Calculated properties

Q: What does r2SCAN meta-GGA give for a (013) slab of Mn3Fe (No. 47)?
A: The E_vac − E_F is 4.11 eV.

Q: What does r2SCAN meta-GGA give for a (100) slab of orthorhombic BaGe2?
A: The E_surf is 0.51 J m-2.

Q: What does r2SCAN meta-GGA give for TiFe (Pm-3m)?
A: The net magnetization is 0.00 μB/atom.

Task: estimate the r2SCAN meta-GGA result for a (100) slab of Cs2AgF4 (No. 64).
Answer: ionization energy 4.44 eV